{"formula": "tetragonal Sr₂CoMoO₆", "xc": "PBEsol+DMFT", "max. long-lived d moment (PM state) [Bohr magnetons]": 2.806, "maximum instantaneous local moment of a d shell [Bohr magnetons]": 2.851}
{"formula": "TiFe2Rh", "sg": "F-43m", "xc": "PBEsol+DMFT", "max. long-lived d moment (PM state) [Bohr magnetons]": 2.573, "maximum instantaneous local moment of a d shell [Bohr magnetons]": 2.788}
{"formula": "Fe₂Co₃Ni₄", "sg": "C2/m", "case": "(100) facet, 10.0 Å film", "xc": "PBEsol+DMFT", "max. long-lived d moment (PM state) [Bohr magnetons]": 2.358, "maximum instantaneous local moment of a d shell [Bohr magnetons]": 2.652}
{"formula": "Ca2MnPd7P3", "sg": "I-4m2", "case": "neutral Pd vacancy (site 1 of 4), 26-atom cell", "xc": "PBEsol+DMFT", "max. long-lived d moment (PM state) [Bohr magnetons]": 4.199, "maximum instantaneous local moment of a d shell [Bohr magnetons]": 4.263}
{"formula": "CoCu₈", "sg": "I4/mmm", "case": "(001) facet, 5.3 Å film", "xc": "PBEsol+DMFT", "max. long-lived d moment (PM state) [Bohr magnetons]": 1.791, "maximum instantaneous local moment of a d shell [Bohr magnetons]": 1.905}
{"formula": "FeMn2S4", "sg": "Cm", "case": "neutral S vacancy (site 3 of 3), 28-atom cell", "xc": "PBEsol+DMFT", "max. long-lived d moment (PM state) [Bohr magnetons]": 4.188, "maximum instantaneous local moment of a d shell [Bohr magnetons]": 4.261}
{"formula": "Na₂NbVS₄", "sg": "P6̄m2", "case": "point defect Mo_{V}, 1 in 4", "xc": "PBEsol+DMFT", "max. long-lived d moment (PM state) [Bohr magnetons]": 0.658, "maximum instantaneous local moment of a d shell [Bohr magnetons]": 1.906}
{"formula": "Cr₃Au₅", "sg": "Cmmm", "case": "point defect Cu_{Cr} (8-fold site), 16.7% Cu", "xc": "PBEsol+DMFT", "remark": "not the ground state", "max. long-lived d moment (PM state) [Bohr magnetons]": 4.483, "maximum instantaneous local moment of a d shell [Bohr magnetons]": 4.545}
{"formula": "cubic spinel MgV₂O₄", "case": "point defect Cr_{Mg}, 1 in 4", "xc": "PBEsol+DMFT", "remark": "not the ground state", "max. long-lived d moment (PM state) [Bohr magnetons]": 3.796, "maximum instantaneous local moment of a d shell [Bohr magnetons]": 3.865}
{"formula": "Hf₂Co₂Pt₂ZnAl", "sg": "P4̄m2", "xc": "PBEsol+DMFT", "max. long-lived d moment (PM state) [Bohr magnetons]": 0.904, "maximum instantaneous local moment of a d shell [Bohr magnetons]": 1.557}
{"formula": "WCrFeAl", "sg": "F4̄3m", "xc": "PBEsol+DMFT", "max. long-lived d moment (PM state) [Bohr magnetons]": 0.616, "maximum instantaneous local moment of a d shell [Bohr magnetons]": 1.941}
{"formula": "Fe3NiN", "sg": "Pm-3m", "xc": "PBEsol+DMFT", "max. long-lived d moment (PM state) [Bohr magnetons]": 1.728, "maximum instantaneous local moment of a d shell [Bohr magnetons]": 2.346, "quasiparticle mass enhancement 1/Z": 3.935}
{"formula": "VTa₃NbC₅", "sg": "R3m", "case": "point defect Mo_{Ta} (site 3 of 3), 16.7% Mo", "xc": "PBEsol+DMFT", "max. long-lived d moment (PM state) [Bohr magnetons]": 0.197, "maximum instantaneous local moment of a d shell [Bohr magnetons]": 1.768}
{"formula": "Fe₃Al₂B₂", "sg": "Cmmm", "case": "(110) facet, 8.5 Å film", "xc": "PBEsol+DMFT", "max. long-lived d moment (PM state) [Bohr magnetons]": 1.524, "maximum instantaneous local moment of a d shell [Bohr magnetons]": 2.183, "quasiparticle mass enhancement 1/Z": 2.434}
{"formula": "GdFeSi", "sg": "P4/nmm", "xc": "PBEsol+DMFT", "max. long-lived d moment (PM state) [Bohr magnetons]": 0.298, "maximum instantaneous local moment of a d shell [Bohr magnetons]": 1.705, "quasiparticle mass enhancement 1/Z": 1.261}
{"formula": "NbCoP", "sg": "Pnma", "case": "(010) surface, 3.6 Å film", "xc": "PBEsol+DMFT", "max. long-lived d moment (PM state) [Bohr magnetons]": 0.151, "maximum instantaneous local moment of a d shell [Bohr magnetons]": 1.717}
{"formula": "FeCo₂Al₈", "sg": "Immm", "case": "(001) facet, 10.6 Å film", "xc": "PBEsol+DMFT", "remark": "not the ground state", "max. long-lived d moment (PM state) [Bohr magnetons]": 0.392, "maximum instantaneous local moment of a d shell [Bohr magnetons]": 1.748, "quasiparticle mass enhancement 1/Z": 1.347}
{"formula": "MnSn₂SbO₈", "sg": "Cmmm", "xc": "PBEsol+DMFT", "max. long-lived d moment (PM state) [Bohr magnetons]": 3.922, "maximum instantaneous local moment of a d shell [Bohr magnetons]": 3.995}
{"formula": "Pd₄Pt₄SiGe₃", "sg": "I4mm", "xc": "PBEsol+DMFT", "max. long-lived d moment (PM state) [Bohr magnetons]": 0.000, "maximum instantaneous local moment of a d shell [Bohr magnetons]": 0.713, "quasiparticle mass enhancement 1/Z": 1.016}
{"formula": "Ti₃Ir₄In", "sg": "P4/mmm", "case": "point defect Cd_{In}, 1 in 4", "xc": "PBEsol+DMFT", "max. long-lived d moment (PM state) [Bohr magnetons]": 0.096, "maximum instantaneous local moment of a d shell [Bohr magnetons]": 1.561}
{"formula": "Zr3Co2Zn", "sg": "P4/mmm", "case": "neutral Co-on-Zr antisite (next to 8 Co and 6 Zr), 24-atom cell", "xc": "PBEsol+DMFT", "max. long-lived d moment (PM state) [Bohr magnetons]": 1.456, "maximum instantaneous local moment of a d shell [Bohr magnetons]": 1.833}
{"formula": "ordered Zr₀.₈Ti₀.₂N", "sg": "I4/m", "case": "(110) facet, 5.0 Å film", "xc": "PBEsol+DMFT", "max. long-lived d moment (PM state) [Bohr magnetons]": 0.103, "maximum instantaneous local moment of a d shell [Bohr magnetons]": 1.430, "quasiparticle mass enhancement 1/Z": 1.036}
{"formula": "TiVO₄", "sg": "P2₁/m", "case": "(001) facet, 17.9 Å film", "xc": "PBEsol+DMFT", "max. long-lived d moment (PM state) [Bohr magnetons]": 0.960, "maximum instantaneous local moment of a d shell [Bohr magnetons]": 1.580}
{"formula": "LiLa₂FeO₆", "sg": "R3̄", "case": "point defect Pb_{Fe}, 1 in 4", "xc": "PBEsol+DMFT", "remark": "not the ground state", "max. long-lived d moment (PM state) [Bohr magnetons]": 2.808, "maximum instantaneous local moment of a d shell [Bohr magnetons]": 3.086}